1. MnHf(AsO4)2 (I-4m2): r2SCAN+U me* 0.45 m0
2. PbTiF5 (C2/c): r2SCAN+U me* 33.00 m0
3. orthorhombic AlScBa₂S₅ (Cmc2₁): r2SCAN+rVV10 me* 0.61 m0
4. monoclinic RhTe₂Br (C2/m): r2SCAN+rVV10 me* 0.67 m0
5. triclinic Ba₄HF₂₄P₃ (P1̄): DFT (r2SCAN) me* 0.64 m0
6. ZnGa2Po4 (P-42m): r2SCAN+rVV10 me* 0.05 m0
7. triclinic C₁₆H₃₄N₆O₄S₂ (P1̄): r2SCAN+rVV10 me* 2.30 m0
8. rhombohedral Ho₂Cs₃Br₉ (R3̄c): r2SCAN+rVV10 me* 3.70 m0